{"compound": "Mg2Cd3TeS4", "space_group": "Cmc21", "method": "HSE06", "calculated E_g [eV]": 2.51}
{"compound": "Ni3P-type GeTa3", "method": "r²SCAN", "B_0 [GPa]": 211}
{"compound": "bismuth metasilicate (Bi2SiO5)", "space_group": "Cmc21", "method": "HSE06, with r²SCAN's spin-orbit correction", "calculated photodiode E_g [eV]": 3.66}
{"compound": "Ca3LiO6Ru", "space_group": "R-3c", "system": "gap: HSE06, wavelength: 193, thickness: 500", "method": "r²SCAN with independent particles and HSE06's gap", "polarization anisotropy of the absorption onset [eV]": 0.02, "α at λ = 193 nm [per μm]": 19.99, "maximum theoretical power conversion efficiency (PCE) of a solar absorber layer 500 nm thick [%]": 5.6, "independent-particle electronic dielectric constant": 4.71, "Abbe coefficient": 7.3}
{"compound": "As4Te3", "space_group": "R-3m", "method": "Meep, on r²SCAN+rVV10", "wire-grid polarisation extinction ratio for 193 nm light [dB]": 9.3, "wire grid polarizer transmission (193 nm) [%]": 22}
{"compound": "ClCuH3N", "space_group": "I213", "method": "HSE06 with spin-orbit coupling", "valence-band-edge valley splitting calculated with HSE06 [meV]": 0.000, "Rashba character of the spin texture around the conduction band minimum in HSE06 [%]": 0.00, "Rashba character of the spin texture around the valence band maximum in HSE06 [%]": 0.00}
{"compound": "FeSi2Y2", "space_group": "C2/m", "method": "r²SCAN", "average volume per atom [A^3/atom]": 19.5}
{"compound": "MgZr3Co8", "space_group": "R3m", "system": "(10-14) surface", "method": "r²SCAN", "specific surface energy [J/m2]": 2.28}
{"compound": "Ca", "space_group": "Im-3m", "method": "r²SCAN", "lowest principal value of ρ_e-ph at 300 K from r2SCAN with any correction for spin-orbit interaction [micro-ohm cm]": 9.06}
{"compound": "V6AlGe", "space_group": "P4/mmm", "system": "(103) surface", "method": "r²SCAN", "vacuum work function [eV]": 3.90}
{"compound": "sodium trivanadate (NaV3O8)", "space_group": "P21/m", "method": "r²SCAN+rVV10", "largest principal value of the r2SCAN BTE lattice thermal conductivity tensor at 300 K [W/(m·K)]": 6.24}
{"compound": "TiCr2", "space_group": "Fd-3m", "system": "(331) surface, no spin", "method": "r²SCAN", "specific surface energy [J/m2]": 3.39}
{"compound": "CaNb2O4", "space_group": "Pbcm", "method": "HSE06", "calculated E_g [eV]": 2.09}
{"compound": "LiGe2N3", "space_group": "Cmc21", "method": "AMSET (on r²SCAN's bands)", "electron mobility in the photodiode [cm²/(V s)]": 516.6, "mobility μ_p of holes in the photodiode material [cm²/(V s)]": 16.8}
{"compound": "nantokite (copper monochloride)", "method": "HSE06", "calculated E_g [eV]": 2.35, "lab value": "band gap 3.3 eV"}
{"compound": "cobalt arsenide sulfide (CoAsS)", "space_group": "Pmn21", "method": "r²SCAN", "formation energy per atom [eV atom⁻¹]": -0.48}